orthorhombic Ir5RhCo4 (Amm2) by hybrid DFT (HSE06) (remark: doubtful: the cell isn't fully relaxed) => density of electronic states g(E) within roughly 0.4 eV on either side of the Fermi level 0.518 states/eV per atom, spin polarization P close to the Fermi level -10.26 %, largest local magnetic moment (spin contribution) 2.435 μ_B, E_mix (ref. Rh3Co2 and Ir3Co2, both I4/mmm) 20.49 meV per atom
V5Zn (Cmmm) by OFR2 => density of electronic states g(E) within roughly 0.4 eV on either side of the Fermi level 1.112 states/eV per atom
tetragonal Sc2MnAgC (P4/mmm), uniaxially strained by +1.5% along [001], zero transverse strain by r²SCAN+rVV10 => density of electronic states g(E) within roughly 0.4 eV on either side of the Fermi level 0.484 states/eV per atom, largest local magnetic moment (spin contribution) 3.175 μ_B
MgYAgAu (I4/mmm) by SCAN => density of electronic states g(E) within roughly 0.4 eV on either side of the Fermi level 0.479 states/eV per atom, E_mix (ref. MgYAu2 and MgYAg2, both P4/mmm) -16.57 meV per atom
orthorhombic BaCu3O4 (Cmmm) by DFT (LDA) => density of electronic states g(E) within roughly 0.4 eV on either side of the Fermi level 0.380 states/eV per atom, largest local magnetic moment (spin contribution) 0.000 μ_B
trigonal Ta2Sn2S7Se (P3m1), uniaxially strained by +1.5% along [11-20], zero transverse strain by MVS => density of electronic states g(E) within roughly 0.4 eV on either side of the Fermi level 0.297 states/eV per atom
orthorhombic Zr3Co4Ge4 (Immm), -2.4% equibiaxial strain in (001) by DFT (r2SCAN) => density of electronic states g(E) within roughly 0.4 eV on either side of the Fermi level 0.633 states/eV per atom, ΔE vs. the undeformed cell 19.67 meV per atom, mean in-plane normal stress in the tension-positive convention -9.388 GPa
monoclinic Ni5PtB6 (Cm) by hybrid DFT (HSE06) => density of electronic states g(E) within roughly 0.4 eV on either side of the Fermi level 0.148 states/eV per atom
cubic ZrNi4Ga (F-43m) by SOGGA => density of electronic states g(E) within roughly 0.4 eV on either side of the Fermi level 0.807 states/eV per atom
monoclinic K3CrMo2O6 (C2/m) by DFT-PBEsol (remark: not the ground state) => density of electronic states g(E) within roughly 0.4 eV on either side of the Fermi level 0.225 states/eV per atom, spin polarization P close to the Fermi level 6.63 %, largest local magnetic moment (spin contribution) 2.373 μ_B
orthorhombic Nb3CON (Imm2) by HISS => density of electronic states g(E) within roughly 0.4 eV on either side of the Fermi level 0.101 states/eV per atom, highest Γ-point phonon frequency of the simulation cell 754.2 cm⁻¹
TaIr2Au (Immm) by GAM => density of electronic states g(E) within roughly 0.4 eV on either side of the Fermi level 0.670 states/eV per atom
orthorhombic CuCN2 (Cmcm) by DFT (LDA) => density of electronic states g(E) within roughly 0.4 eV on either side of the Fermi level 0.545 states/eV per atom
TiGe (P21/m) by MS-PBEl => density of electronic states g(E) within roughly 0.4 eV on either side of the Fermi level 0.517 states/eV per atom
rhombohedral Pd3Se2 (R32) by vdW-DF => density of electronic states g(E) within roughly 0.4 eV on either side of the Fermi level 0.518 states/eV per atom
Ti2ZnN (C2/m) by hybrid DFT (HSE06) => density of electronic states g(E) within roughly 0.4 eV on either side of the Fermi level 0.397 states/eV per atom
orthorhombic Ti8Pb3Ge (Imm2) by r²SCAN+SOC => density of electronic states g(E) within roughly 0.4 eV on either side of the Fermi level 0.895 states/eV per atom
monoclinic SrCaAu2Sb2 (Cm) by DFT (r2SCAN) => density of electronic states g(E) within roughly 0.4 eV on either side of the Fermi level 0.235 states/eV per atom, highest Γ-point phonon frequency of the simulation cell 180.1 cm⁻¹
Mo6AlGe (Pm-3) by rSCAN => density of electronic states g(E) within roughly 0.4 eV on either side of the Fermi level 0.458 states/eV per atom
orthorhombic HfZr2Rh6Ga3 (Immm), under 5 GPa by DFT (r2SCAN) => density of electronic states g(E) within roughly 0.4 eV on either side of the Fermi level 0.281 states/eV per atom
orthorhombic CaPtGeSi2 (Fmm2) by hybrid DFT (HSE06) => density of electronic states g(E) within roughly 0.4 eV on either side of the Fermi level 0.241 states/eV per atom
monoclinic Ta10MoW (C2/m) by HSEsol+SOC => density of electronic states g(E) within roughly 0.4 eV on either side of the Fermi level 0.911 states/eV per atom, E_mix (ref. Ta5Mo and Ta5W, both P2/m) -0.263 meV per atom
monoclinic Zr2GaO (Cm) by DFT (r2SCAN) => density of electronic states g(E) within roughly 0.4 eV on either side of the Fermi level 0.646 states/eV per atom, highest Γ-point phonon frequency of the simulation cell 448.6 cm⁻¹
tetragonal MgHf4Zn (P4/mmm) by DFT (r2SCAN) => density of electronic states g(E) within roughly 0.4 eV on either side of the Fermi level 0.641 states/eV per atom, highest Γ-point phonon frequency of the simulation cell 246.2 cm⁻¹
monoclinic Mg6Ga3Si2Ge (C2), (001)-plane biaxial strain: -2.4%, cell clamped out of plane by DFT-PBEsol => density of electronic states g(E) within roughly 0.4 eV on either side of the Fermi level 0.217 states/eV per atom, ΔE vs. the undeformed cell 11.53 meV per atom, mean in-plane normal stress in the tension-positive convention -4.279 GPa
hexagonal ScPdSi (P-6m2) by r²SCAN+rVV10 => density of electronic states g(E) within roughly 0.4 eV on either side of the Fermi level 0.381 states/eV per atom, free-carrier plasma energy averaged over all directions 3.939 eV, ωp (basal plane) 3.452 eV, ωp ∥ c 4.764 eV, product of resistivity and electron mean free path, averaged over directions 18.21 10⁻¹⁶ Ω m², resistivity–mean free path product in the basal plane 24.11 10⁻¹⁶ Ω m²
monoclinic Ca2ZnCd3Ga2Al2 (C2) by DFT-PBEsol => density of electronic states g(E) within roughly 0.4 eV on either side of the Fermi level 0.347 states/eV per atom, polycrystalline shear modulus in the Voigt-Reuss-Hill approximation 29.70 GPa, isotropic Young's modulus in the Voigt–Reuss–Hill (VRH) scheme 76.53 GPa, highest Γ-point phonon frequency of the simulation cell 264.7 cm⁻¹, E_mix (ref. CaZn2GaAl and CaCd2GaAl, both Imm2) 5.389 meV per atom, VRH Poisson's ratio 0.288
monoclinic ZrTiAu2Al2 (C2/m) by optB88-vdW => density of electronic states g(E) within roughly 0.4 eV on either side of the Fermi level 0.817 states/eV per atom
orthorhombic Sn2Ge3 (Imm2) by optB88-vdW => density of electronic states g(E) within roughly 0.4 eV on either side of the Fermi level 0.131 states/eV per atom
tetragonal NiPt2Rh (P4/mmm) by DFT-PBEsol => density of electronic states g(E) within roughly 0.4 eV on either side of the Fermi level 1.455 states/eV per atom, spin polarization P close to the Fermi level -22.84 %, highest Γ-point phonon frequency of the simulation cell 260.1 cm⁻¹, largest local magnetic moment (spin contribution) 0.714 μ_B, E_mix (ref. Ni3Rh and Pt3Rh, both Pm-3m) -44.81 meV per atom
Co2NiCu3Sn6 (R-3) by hybrid DFT (HSE06) => density of electronic states g(E) within roughly 0.4 eV on either side of the Fermi level 0.401 states/eV per atom
tetragonal Ni3Ga2Al (P4/mmm) by optB86b-vdW => density of electronic states g(E) within roughly 0.4 eV on either side of the Fermi level 0.465 states/eV per atom